Within PBE, GaNiLi (space group P-62m) is found to have a volume of 13.0 Å³ per atom.